First-principles data

Within MACE-MPA-0 (machine-learned potential), Sc7AlN8 [C2/m] is found to have a bulk modulus of 205 GPa. Within WC, an ultrathin sheet of ZrSSe (biaxially strained in plane by +1.6%) is found to have a computed band gap of 0.77 eV.